Computed values

Li8As2Se in Immm; HSE; calculated direct gap Eg^dir 1.84 eV; calculated Eg (with SOC) 1.82 eV
AlV3O9 in C2/c; r2SCAN+U; calculated direct gap Eg^dir 2.81 eV
Cd2Ge2AsP3 in C2; HSE; calculated direct gap Eg^dir 1.43 eV
MgMo3S4 in P-1; HSE; calculated direct gap Eg^dir 2.00 eV; calculated Eg (with SOC) 1.86 eV
Sr2Ge2Se5 in P21/c; HSE; calculated direct gap Eg^dir 2.16 eV
KNdO2 in R-3m; HSE (remark: 4f levels left out); calculated direct gap Eg^dir 5.22 eV
SrLaFeTiO6 in F-43m; r2SCAN+U+rVV10; calculated direct gap Eg^dir 2.51 eV; calculated Eg (with SOC) 2.46 eV
CuCd2GaTe4 in I-42m; HSE06+D3; calculated direct gap Eg^dir 1.51 eV; calculated Eg (with SOC) 1.23 eV; density 6.06 g/cm3; energy above the convex hull of competing phases 22 meV atom⁻¹
Al4C2SeS in I-4; r2SCANh; calculated direct gap Eg^dir 2.41 eV; calculated Eg (with SOC) 2.37 eV; density 3.20 g/cm3; energy above the convex hull of competing phases 7 meV atom⁻¹
ordered MgSe0.75S0.25 in R3m; HSE; calculated direct gap Eg^dir 3.71 eV
NaNb3O8 (sodium triniobate) in Pmmn; HSE; calculated direct gap Eg^dir 4.30 eV; calculated Eg (with SOC) 4.14 eV
KLuO2 in R-3m; HSE; calculated direct gap Eg^dir 5.56 eV